Calculated properties

Formula  System  Theory  Remark  Quadrupolar coupling C_Q(²H) [MHz]  η<sub>Q</sub>
a-InGaZnO<sub>4</sub> model prepared by cooling at 270 K/ps  H atom (neighbours Zn at 1.59 Å (which has 3 O), In at 1.83 Å (5 O); nearest O at 2.53 and 2.58 Å) at interstitial H (charge -1; as H on metal; nearest metals Zn at 1.6 Å, In at 1.8 Å, Zn at 3.0 Å, Ga at 3.2 Å and In at 3.3 Å)  HSE06 on r2SCAN geometries  such values missed their lab check, which had only other elements; a learned potential made the glass; usually not the lowest form at this charge; includes a lasting rearrangement of the glass  0.094  0.15